[DFT-r2SCAN] monoclinic Co3Si4 in C2/m, monoclinic: volumetric mass density = 5.564 g cm⁻³, mean NN distance = 2.289 Å, a-axis lattice constant = 10.80 Å, length of lattice vector b = 3.563 Å, lattice constant c = 4.606 Å, β angle of the conventional unit cell = 103.2 degrees